DFT results

r2SCAN predicts that interstitial Hf in monoclinic HfO2 (space group P21/c) (net spin 0 μB at charge +2 and 1 μB at charge +1) has a configuration-coordinate difference ΔQ between the q = +2 and q = +1 equilibrium geometries of 2.54 amu^½ Å and a maximum atomic displacement between charge states +2 and +1 of 0.12 angstrom.